Simulation summary

ScB3N4 (space group P-6m2), on the lattice of AlB3N4 | rev-vdW-DF2 | average nearest-neighbor distance 1.565 angstrom | mean bond length between the Sc site and its 3 nearest neighbours 1.565 angstrom
MgZnSe2 (space group R3m), +3% uniaxial strain along [0001], other dimensions held | PBEsol | average nearest-neighbor distance 2.500 angstrom | shortest Mg–neighbor distance in the first coordination shell 2.553 angstrom | maximum distance from Mg to its first-shell neighbors 2.631 angstrom
Cd5Se2Te3 (space group R3m), +2.25% shear deformation between [1-100] and [11-20] | PBE | average nearest-neighbor distance 2.753 angstrom | shortest Se–neighbor distance in the first coordination shell 2.684 angstrom | maximum distance from Se to its first-shell neighbors 2.761 angstrom
TiO2-II (space group Pbcn), +1.6% uniaxial strain along [001], other dimensions held | PBEsol | average nearest-neighbor distance 1.880 angstrom | shortest O–neighbor distance in the first coordination shell 1.880 angstrom | maximum distance from O to its first-shell neighbors 2.087 angstrom
Li12Au4SO11 (space group Amm2), +1.5% uniaxial strain along [010], other dimensions held | PBEsol | average nearest-neighbor distance 1.955 angstrom | shortest Au–neighbor distance in the first coordination shell 1.986 angstrom | maximum distance from Au to its first-shell neighbors 2.242 angstrom
Al4Te2SeS, 2D sheet | LDA | average nearest-neighbor distance 2.439 angstrom | vertical distance between the top and bottom atoms 5.300 angstrom | lattice constant a 3.822 angstrom | lattice constant b 6.567 angstrom | mean bond length between the Al site and its 4 nearest neighbours 2.519 angstrom
Si2GeSn (space group P-4m2), +1% (110) biaxial strain, out-of-plane dimension fixed | r2SCAN | average nearest-neighbor distance 2.491 angstrom | shortest Sn–neighbor distance in the first coordination shell 2.584 angstrom | maximum distance from Sn to its first-shell neighbors 2.584 angstrom
InB2N3 (space group Cmc21), +1.5% (100) biaxial strain, out-of-plane dimension fixed | PBEsol | average nearest-neighbor distance 1.685 angstrom | shortest In–neighbor distance in the first coordination shell 2.144 angstrom | maximum distance from In to its first-shell neighbors 2.378 angstrom
AlB3N4 (space group Pm), +3.6% shear deformation between [100] and [010] | PBEsol | average nearest-neighbor distance 1.538 angstrom | shortest Al–neighbor distance in the first coordination shell 1.821 angstrom | maximum distance from Al to its first-shell neighbors 1.947 angstrom
MoO2 (space group Fd-3m), fixed MnO2 cell | r2SCAN | average nearest-neighbor distance 2.032 angstrom | mean bond length between the Mo site and its 6 nearest neighbours 2.032 angstrom
rhombohedral NbKO3 (space group R3m), uniaxial strain ∥ [11-20]: +1%, transverse dimensions constant | PBE | average nearest-neighbor distance 2.067 angstrom | shortest Nb–neighbor distance in the first coordination shell 1.888 angstrom | maximum distance from Nb to its first-shell neighbors 1.897 angstrom
NaInS2 (space group R-3m), +2.4% biaxial strain in the (0001) plane, other dimensions held | PBE | average nearest-neighbor distance 2.765 angstrom | shortest In–neighbor distance in the first coordination shell 2.698 angstrom | maximum distance from In to its first-shell neighbors 2.698 angstrom
IrRu (space group Pm-3m), fixed RuTa cell | PBE | average nearest-neighbor distance 2.749 angstrom | mean bond length between the Ir site and its 8 nearest neighbours 2.749 angstrom
SbVSe4 (space group P63/mmc), -3.6% (0001) biaxial strain, out-of-plane dimension fixed | PBE+D3(BJ) | average nearest-neighbor distance 2.627 angstrom | shortest V–neighbor distance in the first coordination shell 2.489 angstrom | maximum distance from V to its first-shell neighbors 2.489 angstrom
GaB4P5 (space group Cm), +2.4% (001) biaxial strain, out-of-plane dimension fixed | PBEsol | average nearest-neighbor distance 2.020 angstrom | shortest P–neighbor distance in the first coordination shell 1.971 angstrom | maximum distance from P to its first-shell neighbors 2.062 angstrom
Ni2PtFe (space group Pmmm), +1.6% (001) biaxial strain, out-of-plane dimension fixed | PBEsol | average nearest-neighbor distance 2.519 angstrom | shortest Ni–neighbor distance in the first coordination shell 2.463 angstrom | maximum distance from Ni to its first-shell neighbors 2.755 angstrom
MgCd3S4 (space group R3m), +2.4% uniaxial strain along [0001], other dimensions held | PBEsol | average nearest-neighbor distance 2.515 angstrom | shortest Mg–neighbor distance in the first coordination shell 2.475 angstrom | maximum distance from Mg to its first-shell neighbors 2.489 angstrom
Cu3Pt (space group C2/m), -2.25% (100) biaxial strain, out-of-plane dimension fixed | r2SCAN | average nearest-neighbor distance 2.510 angstrom | shortest Cu–neighbor distance in the first coordination shell 2.487 angstrom | maximum distance from Cu to its first-shell neighbors 2.671 angstrom
NiCoMn2Ge2 (space group P-6m2), -1.5% (0001) biaxial strain, out-of-plane dimension fixed | PBEsol | average nearest-neighbor distance 2.369 angstrom | shortest Mn–neighbor distance in the first coordination shell 2.528 angstrom | maximum distance from Mn to its first-shell neighbors 2.624 angstrom
MnNbN (space group I41md), +2% (001) biaxial strain, out-of-plane dimension fixed | PBEsol | average nearest-neighbor distance 2.008 angstrom | shortest Nb–neighbor distance in the first coordination shell 2.113 angstrom | maximum distance from Nb to its first-shell neighbors 2.123 angstrom
B2NAs (space group R3m), fixed B2NP cell | PBEsol | average nearest-neighbor distance 1.660 angstrom | mean bond length between the As site and its 4 nearest neighbours 1.910 angstrom
NbZrN2 (space group P3m1), +2.25% shear strain between [0001] and [1-100] | PBEsol | average nearest-neighbor distance 2.034 angstrom | shortest N–neighbor distance in the first coordination shell 1.987 angstrom | maximum distance from N to its first-shell neighbors 2.136 angstrom
Ba2SbNbO6 (space group Pmm2), fixed Pb2SbNbO6 cell | rev-vdW-DF2 | average nearest-neighbor distance 2.110 angstrom | mean bond length between the Ba site and its 6 nearest neighbours 2.778 angstrom
tetragonal perovskite TiBaO3, -3.6% (001) biaxial strain, out-of-plane dimension fixed | PBE | average nearest-neighbor distance 2.053 angstrom | shortest O–neighbor distance in the first coordination shell 1.828 angstrom | maximum distance from O to its first-shell neighbors 1.938 angstrom